Computed values

vdW-DF-cx gives MoTe2 (P-6m2) (at 2 gigapascals) a hole effective mass (harmonic mean over directions) of 1.865 m₀.
LDA gives SnReSe4 (P2/m) a density of electronic states g(E) within roughly 0.2 eV on either side of the Fermi level of 0.797 states/eV per atom, a spin polarization around the Fermi energy of 8.96 % and a maximum local spin moment of 0.276 μB.
PBEsol predicts that BiSbO4 (Cmmm) (remark: doubtful: two programs disagree under PBEsol) has a k (589 nm) of 0.583, a refractive index at 193 nm of 2.541 and a k (193 nm) of 1.489.
r2SCAN predicts that Hf2CrMn (Fm-3m) (-3% [111] uniaxial strain, lateral dimensions fixed) has a density of electronic states g(E) within roughly 0.2 eV on either side of the Fermi level of 0.619 states/eV per atom, an average Fermi velocity of 3.613 10⁵ m/s, a spin polarization around the Fermi energy of -71.98 %, a maximum local spin moment of 2.738 μB, an elastic strain energy of 10.82 meV atom⁻¹ and an applied uniaxial stress (σ > 0 for tension) of -7.047 GPa.